Calculated properties

1. hafnium zirconium sulfide (HfZrS4) (P-3m1, #164), under biaxial strain of +1.5% in the (0001) plane: r2SCAN+D3(BJ) cell volume per atom 23.0 Å3/atom
2. V2CGe (C2/m, #12): HSE (remark: doubtful: it includes the strain energy of another functional's geometry) total energy with respect to the P63/mmc structure 107.3 meV atom⁻¹
3. magnesium molybdenum phosphide (Mg3MoP4) (Pmn21, #31): optB86b-vdW me* 1.00 m_0
4. Mg-Zr-Cu compound MgZr4Cu (P4/mmm, #123): PET-OMat-S (machine-learned potential) cell volume per atom 21.3 Å3/atom
5. Sn7GeAs8Se8 (P2, #3), at 2 gigapascals: rVV10 (remark: without LO-TO splitting) ω_max(Γ) 265 cm-1
6. Ir-Ni-Au compound Ir2NiAu2 (R-3m, #166): r2SCAN+rVV10 (remark: doubtful: it includes the strain energy of another functional's geometry) E_form 0.23 eV/atom
7. magnesium aluminum niobium oxide (Mg2AlNbO6) (Fm-3m, #225): DD-PBE0 calculated direct gap Eg,dir 3.557 eV
8. gallium aluminum bismuth antimonide (GaAlBiSb) (Cc, #9): r²SCAN cell volume per atom 30.6 Å3/atom
9. TaNbGaB (Cm): r2SCAN+D3(BJ) E_form -0.51 eV/atom
10. In4NPSbAs (I-4, #82): r²SCAN calculated electronic band gap 0.00 eV
11. normal spinel magnesium aluminum oxide, under biaxial strain of -0.8% in the (111) plane: GGA-PBEsol E_strain 1.811 meV atom⁻¹, average in-plane stress (tensile positive) -3.531 GPa
12. CsRb2Ir3S6 (Cm), +2% biaxial strain in the (001) plane, other dimensions held: HSE calculated direct gap Eg,dir 2.478 eV, E_strain 11.54 meV atom⁻¹, average in-plane stress (tensile positive) 4.125 GPa
13. MoSi2-type PdTi2, under biaxial strain of -0.75% in the (110) plane: PET-MAD-S 1.6 (machine-learned potential) (remark: without LO-TO splitting) ω_max(Γ) 318 cm-1
14. calcium lead oxide (Ca3PbO5) (P-43m, #215): r2SCAN+rVV10 directional harmonic mean hole mass ⟨1/mh*⟩⁻¹ 1.715 m_0
15. Zn3SSe2 (I-4m2), +1.6% biaxial strain in the (001) plane: evGW0@r2SCAN calculated direct gap Eg,dir 2.875 eV
16. CaY2Ag2Au (I4mm): HSE near-Fermi-level density of states (DOS, window half-width ≈ 0.4 eV) 0.547 states/eV per atom
17. TiGaN2 (R3m): PET-OMat-S (machine-learned potential) elastic constant C44 58.77 GPa, ν (Hill average) 0.310, longitudinal sound velocity vl (polycrystalline) 7.499 km s⁻¹, polycrystalline shear wave velocity 3.938 km s⁻¹, elastic-constant Debye temperature TD 571.5 K
18. strontium bismuth sulfide (Sr2Bi2S7) (Imma, #74): r²SCAN calculated electronic band gap 0.00 eV
19. GaAlB2Sb4 (Cm): r²SCAN E_form 0.16 eV/atom
20. barium arsenide (P-3m1, #164): r²SCAN (remark: without LO-TO splitting) ω_max(Γ) 134 cm-1
21. HfMnPt2 (I4/mmm): AM05 net magnetization 0.92 μB/atom
22. LiCeS2 (R-3m): AM05 maximum spin magnetic moment on a single atom 0.891 μB
23. Sn3CSi6 (Cm): LAK (remark: doubtful: it includes the strain energy of another functional's geometry) mixing enthalpy with respect to Cm Sn2Si3 and Cm C2Si3 -21.44 meV atom⁻¹
24. strontium scandium oxide (Sr2Sc2O5) (C2/m, #12), at 5 gigapascals: B1WC calculated electronic band gap 4.71 eV
25. lithium rhodium antimonide (Li2RhSb) (F-43m, #216): SevenNet-0 (machine-learned potential) GH 19.74 GPa, polycrystalline Young's modulus (Hill) 55.08 GPa, elastic constant C11 94.32 GPa, elastic constant C12 84.04 GPa, elastic constant C44 44.14 GPa, ν (Hill average) 0.395
26. GaIn5P4Sb2 (C222, #21): r²SCAN me* 0.04 m_0
27. TiPb2Se2S2 (Fmm2, #42), with the lattice vectors of Cd2TiSe2S2: r²SCAN lowest Γ-point phonon frequency excluding acoustic modes (imaginary reported as negative) -35.07 cm-1
28. Ti-Mo compound TiMo7 (P4/mmm, #123), under biaxial strain of -3% in the (001) plane: PET-OMat-S (machine-learned potential) E_strain 40.76 meV atom⁻¹, average in-plane stress (tensile positive) -14.33 GPa
29. barium aluminum tantalate (P4/mmm, #123): PET-OMAD-S (machine-learned potential) bulk modulus K 164 GPa
30. Hf-Ni-Sn compound Hf2Ni2Sn (Cmmm, #65): GGA-PBEsol (remark: without LO-TO splitting) ω_max(Γ) 265 cm-1
31. tungsten vanadium nitride (WV3N4) (Pmm2, #25): r²SCAN electrical resistivity at 300 K 11.2 uOhm cm
32. YNiCdSi2 (I-4m2): r²SCAN cell volume per atom 17.2 Å3/atom